DFT results

Pb2Cl3F in No. 115
functional: DFT-r2SCAN
volume per atom: 23.4 Å^3/atom

PtNa2Se2 in No. 36
functional: DFT-r2SCAN
volume per atom: 22.5 Å^3/atom

In2Pd3K in No. 191
functional: DFT-PBEsol
volume per atom: 20.8 Å^3/atom

Na2MgHgSn2 in P4/mmm
functional: r²SCAN+rVV10
volume per atom: 24.1 Å^3/atom